formula & symmetry & case & functional & remark & result \\
\hline
diamond cubic silicon & Fd3̄m, #227 & complex of substitutional Zn and substitutional Sb (Zn(Si)–Sb(Si)), charge 0, spin 1/2, about Cs symmetry, nucleus: Si with 4 Si at 2.36 to 2.37 Å, 2.36 Å from the atom with the most spin, mean of 2 alike & DD-PBE0 on HSE06 geometries & probably depends on the cell's size; the isotropic part lacks core polarization & A_iso(²⁹Si) -4.67 MHz; anisotropic HF interaction constant b for ²⁹Si (defined by A∥ = a + 2b) -4.39 MHz \\
non-crystalline Ga-Zn oxide of metal composition Ga:Zn = 5:1 & - & Ga atom (with a share of the trapped electrons; neighbours O at 1.88, 1.90 and 1.91 Å; nearest metal Ga at 2.44 Å; 1.65 Å from the defect) at an O vacancy (charge 0; the missing O was bonded to 3 Ga; nearest metals Ga at 1.5 Å, Ga at 1.6 Å, Ga at 2.2 Å, Ga at 3.4 Å and Ga at 3.7 Å) & LAK ΔSCF on r2SCAN geometries & not checked against measurements; a learned potential made the glass & Ga 2p binding energy relative to the average for gallium in the defect-free film -0.29 eV \\
aqueous half-reaction [RuOF3(OH)(H2O)] + 2 e⁻ ⇌ [RuF3(OH)3]²⁻ & - & - & PBE0-D3(BJ)/SMD//B3LYP-D4 with no outer waters and a literature proton hydration energy & the same calculation in ωB97M-V/SMD missed its lab check; the method's mean absolute error on like measurements is 0.38 V & standard potential E° vs. SHE 1.28 V \\
otherwise H-covered Ge(001)-2×1 & - & reaction SiH3Cl(g) → SiH2Cl* + H* (dissociative adsorption) at the two atoms of one dimer (bare Ge and bare Ge), 2.56 nm² cell & r2SCAN+rVV10 & - & d(Si-Ge) of the new bond, product 2.37 Å; d(H-Ge) of the new bond, product 1.54 Å \\
metal-to-metal interface of bcc W(110) with an interfacial B dose of 3.5 × 10¹⁴ at/cm² & - & written bottom/top, parallel close-packed rows & DFT (PBEsol) & the same calculation in r2SCAN missed its lab check; an idealized interface & work of separation for the easiest cleavage plane 6.52 J m-2 \\
Si-H bond breaking in SiF₃-H (etch species: OH⁻, solvent: water) & - & 3 added explicit waters, c(etchant) = 1 mol/L, along the associative path & PBE0-D3(BJ)/SMD//B3LYP-D4 & this method missed its lab check & reactant-complex free energy at 25 °C, referenced to the free reactants 34.3 kJ/mol; relative Gibbs energy of the intermediate adduct (25 °C, separated reactants taken as zero) -69.1 kJ/mol; Gibbs energy of the second transition state relative to the separated reactants (Si-O forms, Si-H breaks and 3 H transfers, 25 °C) 23.3 kJ/mol; ΔG of the product complex vs. separated reactants (25 °C) -148.3 kJ/mol \\
MoSi₂ (molybdenum disilicide) & - & step edge parallel to [11̄1] between (110) terraces, C11b structure, unreconstructed, one layer high, from the vicinal (3 2 -1) surface with terraces 9.8 Å wide, lowest-energy edge termination in PBEsol at midway chemical potentials, whose least coordinated atom is Si with 5 neighbours, stoichiometric & LDA on rescaled PBEsol geometries & such dipoles came out smaller than the few measured ones & step-induced dipole moment μ per edge repeat (μ > 0 lowers the work function) -0.130 D \\
gas-phase reaction PbI2 → PbI + I & - & - & a collision-limit estimate on PBE0-D3(BJ) & not checked against measurements; spin-orbit coupling is treated only roughly & maximum possible log10 k∞ at 200 °C, k∞ in s⁻¹ -8.8; maximum possible log10 k∞ at 300 °C, k∞ in s⁻¹ -4.6; maximum possible log10 k∞ at 400 °C, k∞ in s⁻¹ -1.6 \\